First-principles data

Compound; Space group; Case; Theory; Remark; Result
Nb2W6Mo3(110) slab; C2/m, no. 12; 13.2 Å thick film; hybrid DFT (HSE06); -; density of states within about 0.2 eV of the Fermi level 0.501 states/eV per atom
YFeGe2(11-20) slab; R-3m, no. 166; 6.0 Å thick film; PBEsol+DMFT; not the ground state; "largest lasting moment of a d shell in the paramagnet 1.891 μB; largest instantaneous moment of a d shell 2.341 μB; mass enhancement of the quasiparticles 3.180"